Computed values

the reaction Al(iPr-amd)Cl* → Al(iPr-amd)* + Cl* on Al-terminated Ni2Al3(10-11) (iPr-amd: N,N'-diisopropylacetamidinate) was studied in rev-vdW-DF2 (remark: this method missed its lab check), where its activation barrier relative to the adsorbed reactant equals 1.01 eV.